Simulation summary

A F–Zn defect pair (F$_{\mathrm{O}}$–Zn$_{\mathrm{Sn}}$) in rutile SnO$_2$ (charge -1, atom: Sn with 5 O at 1.99 to 2.09 Å and 1 F at 2.13 Å, 2.1 Å from the defect) was studied in r²SCAN, where its Bader charge of Sn (ground state) equals 2.59 e and its change in the Bader charge of Sn (from the perfect crystal) equals 0.01 e.